We ran r2SCAN meta-GGA on a P substitutional on S (site 2 of 5) in ordered Mg$_{0.2}$Cd$_{0.8}$S (Cm) (1 out of 15) and found that its lattice parameter along the a axis is 7.143 Å, its lattice constant b is 4.169 Å, its c-axis length is 16.88 Å, its avg. dopant–NN distance (4 neighbors) is 2.557 Å and its lattice volume change on a per-atom basis is 0.436 %.
We ran HISS on the (11-20) surface of TiSe (P-6m2) (6.7 Å thick layer) and found that its calculated band-gap energy is 0.28 eV.
When Ta$_3$Mo (Pmma) is calculated with EAM (force field), the V/N is 17.3 Å³ per atom.
When a Sc substitutional on Ca (site 1 of 3) in breyite (CaSiO$_3$) (1 out of 6) is calculated with DFT-LDA (remark: doubtful: the moment doesn't fit the electron count, so bands are partly filled on this k-mesh), the total spin magnetic moment of the cell is 0.759 μB and the largest atomic spin magnetic moment is 0.578 μB.